r²SCAN gives the thallium titanium oxide Tl₄TiO₄ in #11 a mass density of 7.84 g/cm3, a formation energy with respect to competing phases of 12 meV per atom and a crystal binding energy relative to isolated atoms of 4.30 eV atom⁻¹.